Calculated properties

Q: What does HSE06 hybrid DFT give for a substitutional Pb atom (14-fold site) in cubic chromium metal (Cr) (Pm-3n) (1/32 substitution)?
A: The DOS near E_F (about ±0.4 eV) is 0.474 states/eV per atom.

Task: estimate the HISS result for a substitutional W impurity at the Hf site in cubic HfFe4Al (F-43m) (1/4 substitution).
Answer: DOS near E_F (about ±0.4 eV) 0.463 states/eV per atom, spin polarization around the Fermi energy -30.03 %, total spin magnetic moment of the cell 38.82 μB and largest local magnetic moment (spin contribution) 2.951 μB

Task: estimate the HSE06 hybrid DFT result for B5N4As (Imm2).
Answer: DOS near E_F (about ±0.4 eV) 0.008 states/eV per atom

Task: estimate the r2SCAN+D3(BJ) result for 1T-vanadium diselenide.
Answer: DOS near E_F (about ±0.4 eV) 0.581 states/eV per atom, spin polarization around the Fermi energy 78.23 % and largest local magnetic moment (spin contribution) 1.300 μB

Q: What does DFT-LDA give for a neutral Ir vacancy in LaIr2O6 (P-31m) (27-atom cell)?
A: The DOS near E_F (about ±0.4 eV) is 0.770 states/eV per atom, the total spin magnetic moment of the cell is 0.003 μB and the largest local magnetic moment (spin contribution) is 0.001 μB.

Task: estimate the DFT (PBEsol) result for Zr10FeSb5 (C2).
Answer: DOS near E_F (about ±0.4 eV) 0.854 states/eV per atom, spin polarization around the Fermi energy 0.26 % and largest local magnetic moment (spin contribution) 1.639 μB

Task: estimate the OFR2 result for a substitutional O impurity at the N site (next to 6 Ti) in hexagonal Ti2V2AlN3 (P63/mmc) (O doping level: 16.7%).
Answer: DOS near E_F (about ±0.4 eV) 0.535 states/eV per atom

Task: estimate the r2SCAN+D3(BJ) result for a neutral Al vacancy in cubic MgIrRhAl (F-43m) (supercell size: 32 atoms).
Answer: DOS near E_F (about ±0.4 eV) 0.413 states/eV per atom

Task: estimate the DFT (PBEsol) result for a neutral H interstitial defect in hexagonal SrPd2Ga (P63/mmc) (supercell size: 32 atoms).
Answer: DOS near E_F (about ±0.4 eV) 0.430 states/eV per atom

Task: estimate the r2SCAN+rVV10+SOC result for a neutral Rh vacancy in tetragonal YRhAl5 (P4/mmm) (supercell size: 56 atoms) (remark: doubtful).
Answer: DOS near E_F (about ±0.4 eV) 0.247 states/eV per atom

Task: estimate the SOGGA result for a neutral B interstitial defect in orthorhombic Nb4Ir3Rh (Pmmm) (supercell size: 32 atoms).
Answer: DOS near E_F (about ±0.4 eV) 0.745 states/eV per atom

Task: estimate the HSE06 hybrid DFT result for tetragonal Au2In3Sn (P-4m2).
Answer: DOS near E_F (about ±0.4 eV) 0.306 states/eV per atom

Task: estimate the HSE06 hybrid DFT result for a substitutional Au impurity at the Co site in tetragonal FeCoHfSi2 (I-4m2) (1/5 substitution).
Answer: DOS near E_F (about ±0.4 eV) 0.271 states/eV per atom

Task: estimate the HSE06 hybrid DFT result for tetragonal IrAgCu6 (P4/mmm).
Answer: DOS near E_F (about ±0.4 eV) 0.308 states/eV per atom

Q: What does DFT (PBEsol) give for a neutral Sc vacancy (next to 1 Au, 3 S and 2 Se) in monoclinic Sc4AuSeS2 (P2/m) (supercell size: 32 atoms)?
A: The DOS near E_F (about ±0.4 eV) is 0.556 states/eV per atom.

Q: What does DFT (PBEsol) give for hexagonal AuInSn (P63mc)?
A: The DOS near E_F (about ±0.4 eV) is 0.396 states/eV per atom.